{"compound": "*Mo(C6H6)(CO)3 + *O → *Mo(C6H6)(CO)2 + *CO2 on Mo(110)", "method": "RPBE//rev-vdW-DF2", "remark": "this method puts whole depositions too far uphill", "reaction energy with each species adsorbed separately [eV]": 1.19}
{"compound": "CH2NH2* dissociation to CHNH2* + H* at the (10-11) surface of ruthenium", "method": "RPBE//rev-vdW-DF2", "remark": "not checked against measurements", "reaction energy with each species adsorbed separately [eV]": -0.32}